Crystal & Space group & System & Method & Result \\
\hline
ordered Mg0.375Zn0.625S & P3m1, no. 156 & neutral native sulfur interstitial (S(i)), 48-atom supercell & HSE06 & calculated widest band gap in the vicinity of the Fermi level 2.672 eV; calculated electronic gap between occupied and empty levels 2.672 eV \\
BaHfP2 & R-3m & - & r²SCAN-L & density of electronic states g(E) within roughly 0.4 eV on either side of the Fermi level 0.162 states/eV per atom \\
La2PtPd5 & Pbam, no. 55 & neutral lanthanum-on-palladium antisite defect (La(Pd)) (site 3 of 3), pure-element reservoirs, 32-atom supercell & PBEsol & formation energy E_f 1.02 eV \\
NbSi4C5 & I-4m2, no. 119 & neutral carbon monovacancy (V(C)) (site 2 of 3), 50-atom supercell & r2SCAN & average nearest-neighbor outward relaxation at the defect site 0.109 Å \\